crystal, symmetry, method, remark, RPA stabilisation of the most favourable antiparallel state with respect to the ferromagnet [meV per magnetic atom]
NbV3O8, Cm, derived from the RPA on the spins' coupling (on r2SCAN+U's orbitals), -, 8
spinel CoCr2O4, Fd-3m, derived from the RPA on the spins' coupling (on r2SCAN+U's orbitals), -, 45
V2Sc4O9, P-3c1, derived from the RPA on the spins' coupling (on r2SCAN+U's orbitals), -, 6.5
Mo2CaO4, Fd-3m, derived from the RPA on the spins' coupling (on r2SCAN+U's orbitals), -, 139
TlCuMnS2, I-4m2, derived from the RPA on the spins' coupling (on r2SCAN+U's orbitals), -, 98
VO(OH)2 (vanadyl hydroxide), C2/c, derived from the RPA on the spins' coupling (on r2SCAN+U's orbitals), too small to rank the orders, 2
CaLaFeTaO6, Pc, derived from the RPA on the spins' coupling (on r2SCAN+U's orbitals), too small to rank the orders, 3
FeNi2SbO6, R3, derived from the RPA on the spins' coupling (on r2SCAN+U's orbitals), -, 26
Mn3(AsO4)2, P21/c, derived from the RPA on the spins' coupling (on r2SCAN+U's orbitals), -, 7.7
Sr2MnSn2O8, C2/m, derived from the RPA on the spins' coupling (on r2SCAN+U's orbitals), -, 6.4
CaFe3Si4O12, C2, derived from the RPA on the spins' coupling (on r2SCAN+U's orbitals), too small to rank the orders, 0.9
FeCaSi2O6, C2/c, derived from the RPA on the spins' coupling (on r2SCAN+U's orbitals), too small to rank the orders, 0.2
ilmenite-type manganese metastannate, -, derived from the RPA on the spins' coupling (on r2SCAN+U's orbitals), -, 12
Fe2TiO4 (iron orthotitanate), C2/c, derived from the RPA on the spins' coupling (on r2SCAN+U's orbitals), -, 35
VSnO4, Cmmm, derived from the RPA on the spins' coupling (on r2SCAN+U's orbitals), too small to rank the orders, -0.6
Mn2VO3(PO4), Cm, derived from the RPA on the spins' coupling (on r2SCAN+U's orbitals), too small to rank the orders, 1.7
FeCuO3, R-3, derived from the RPA on the spins' coupling (on r2SCAN+U's orbitals), -, 260
FeLi4SbO6, C2, derived from the RPA on the spins' coupling (on r2SCAN+U's orbitals), too small to rank the orders, 2
Mo2Ba3O8, C2, derived from the RPA on the spins' coupling (on r2SCAN+U's orbitals), -, 2
wolframite nickel tungstate, -, derived from the RPA on the spins' coupling (on r2SCAN+U's orbitals), -, 7.3
MnPtF6, R-3, derived from the RPA on the spins' coupling (on r2SCAN+U's orbitals), -, -0.8
Cr2Li4Si3O10, C2/c, derived from the RPA on the spins' coupling (on r2SCAN+U's orbitals), -, 13
orthorhombic lanthanum ferrite, -, derived from the RPA on the spins' coupling (on r2SCAN+U's orbitals), -, 210
BaFe2O4 (barium monoferrite), Cmc2_1, derived from the RPA on the spins' coupling (on r2SCAN+U's orbitals), -, 321